{"formula": "K4Ba8SbAs3O4", "sg": "Pm", "case": "(001) surface", "xc": "HSE06, as a correction to r2SCAN+rVV10", "IP (HSE06, most stable facet) [eV]": 1.97, "E_vac − E_C (HSE06) [eV]": 0.30}
{"formula": "Cs7SbTe2", "sg": "Cmc21", "case": "(110) surface", "xc": "HSE06, as a correction to r2SCAN+rVV10", "IP (HSE06, most stable facet) [eV]": 1.74, "E_vac − E_C (HSE06) [eV]": 1.27}
{"formula": "BeCd4S5", "sg": "I-4, #82", "case": "(132)-oriented surface", "xc": "HSE06, as a correction to r2SCAN+rVV10", "IP (HSE06, most stable facet) [eV]": 6.75, "E_vac − E_C (HSE06) [eV]": 4.11}
{"formula": "Th2LaCsO6", "sg": "P-3m1, #164", "case": "(0001)-oriented surface", "xc": "HSE06, as a correction to r2SCAN", "IP (HSE06, most stable facet) [eV]": 2.34, "E_vac − E_C (HSE06) [eV]": -1.79}
{"formula": "HgCdZn(SH)S2Cl", "sg": "P21/m", "case": "(001) surface", "xc": "HSE06, as a correction to r2SCAN+rVV10", "IP (HSE06, most stable facet) [eV]": 7.58, "E_vac − E_C (HSE06) [eV]": 5.11}
{"formula": "InNHF", "sg": "P21, #4", "case": "(100)-oriented surface", "xc": "HSE06, as a correction to r2SCAN+rVV10", "IP (HSE06, most stable facet) [eV]": 7.55, "E_vac − E_C (HSE06) [eV]": 4.63}
{"formula": "PaLa2CsO6", "sg": "P-3m1, #164", "case": "(0001)-oriented surface", "xc": "HSE06, as a correction to r2SCAN", "IP (HSE06, most stable facet) [eV]": 3.03, "E_vac − E_C (HSE06) [eV]": -1.54}
{"formula": "Ge2As2S6ClF", "sg": "Cm", "case": "(010) surface", "xc": "HSE06, as a correction to r2SCAN+rVV10", "IP (HSE06, most stable facet) [eV]": 6.25, "E_vac − E_C (HSE06) [eV]": 3.33}
{"formula": "LaPS", "sg": "Pnma, #62", "case": "(001)-oriented surface", "xc": "HSE06, as a correction to r2SCAN+rVV10", "IP (HSE06, most stable facet) [eV]": 5.39, "E_vac − E_C (HSE06) [eV]": 4.63}
{"formula": "ScAlTeS2", "sg": "P-3m1", "case": "(0001) surface", "xc": "HSE06, as a correction to r2SCAN+rVV10", "remark": "about 2.3 eV less on a face of like energy", "IP (HSE06, most stable facet) [eV]": 7.76, "E_vac − E_C (HSE06) [eV]": 5.15}
{"formula": "InSc2Na2RbO6", "sg": "P63/mmc, #194", "case": "(0001)-oriented surface", "xc": "HSE06, as a correction to r2SCAN", "IP (HSE06, most stable facet) [eV]": 1.74, "E_vac − E_C (HSE06) [eV]": -2.51}
{"formula": "GaInHgS4", "sg": "I-4, #82", "case": "(100)-oriented surface", "xc": "HSE06, as a correction to r2SCAN+rVV10", "IP (HSE06, most stable facet) [eV]": 7.38, "E_vac − E_C (HSE06) [eV]": 4.93}
{"formula": "LaTa3W3MoS14", "sg": "P-6", "case": "(0001) surface", "xc": "HSE06, as a correction to r2SCAN+rVV10", "IP (HSE06, most stable facet) [eV]": 3.40, "E_vac − E_C (HSE06) [eV]": 1.86}
{"formula": "HgZnS2HCl", "sg": "P21/m, #11", "case": "(001)-oriented surface", "xc": "HSE06, as a correction to r2SCAN+rVV10", "remark": "about 1.3 eV less on a face of like energy", "IP (HSE06, most stable facet) [eV]": 7.54, "E_vac − E_C (HSE06) [eV]": 4.92}
{"formula": "Cd2GeS4", "sg": "I-42m, #121", "case": "(101)-oriented surface", "xc": "HSE06, as a correction to r2SCAN+rVV10", "IP (HSE06, most stable facet) [eV]": 7.20, "E_vac − E_C (HSE06) [eV]": 3.99}
{"formula": "RbBa2O5P", "sg": "I4/mcm, #140", "case": "(112)-oriented surface", "xc": "HSE06, as a correction to r2SCAN", "remark": "about 0.4 eV more on a face of like energy", "IP (HSE06, most stable facet) [eV]": 2.94, "E_vac − E_C (HSE06) [eV]": -1.43}
{"formula": "Li4HgCdSn2S8", "sg": "P-42m", "case": "(001) surface", "xc": "HSE06, as a correction to r2SCAN+rVV10", "IP (HSE06, most stable facet) [eV]": 5.56, "E_vac − E_C (HSE06) [eV]": 2.84}
{"formula": "BaH2S4", "sg": "P21, #4", "case": "(100)-oriented surface", "xc": "HSE06, as a correction to r2SCAN+rVV10", "IP (HSE06, most stable facet) [eV]": 5.05, "E_vac − E_C (HSE06) [eV]": 2.40}
{"formula": "Rb2Na4Ba6Sr3Te12", "sg": "P4/mmm", "case": "(001) surface", "xc": "HSE06, as a correction to r2SCAN+rVV10", "remark": "from the mean of two faces 1.6 eV apart", "IP (HSE06, most stable facet) [eV]": 3.89, "E_vac − E_C (HSE06) [eV]": 1.62}
{"formula": "Ac2SiCl2", "sg": "P-3m1", "case": "(0001) surface", "xc": "HSE06, as a correction to r2SCAN+rVV10", "IP (HSE06, most stable facet) [eV]": 4.49, "E_vac − E_C (HSE06) [eV]": 3.48}
{"formula": "TlIn2O3(OH)3", "sg": "Pmn21", "case": "(010) surface", "xc": "HSE06, as a correction to r2SCAN+rVV10", "IP (HSE06, most stable facet) [eV]": 7.98, "E_vac − E_C (HSE06) [eV]": 5.30}
{"formula": "2H-SiC", "sg": "P63mc, #186", "case": "(10-10)-oriented surface", "measured": "SiC (4H, P63mc): electron affinity = 3.55 eV; SiC (cubic, F-43m): ionisation energy = 7 eV (photoemission threshold)", "xc": "HSE06, as a correction to r2SCAN+rVV10", "IP (HSE06, most stable facet) [eV]": 6.14, "E_vac − E_C (HSE06) [eV]": 2.98}
{"formula": "Ba3SrCaO(O2)4", "sg": "P4/nmm", "case": "(001) surface", "xc": "HSE06, with the vacuum from r2SCAN", "IP (HSE06, most stable facet) [eV]": 5.48}
{"formula": "ScInNH2S2Cl", "sg": "P21/m, #11", "case": "(001)-oriented surface", "xc": "HSE06, as a correction to r2SCAN+rVV10", "IP (HSE06, most stable facet) [eV]": 6.83, "E_vac − E_C (HSE06) [eV]": 4.28}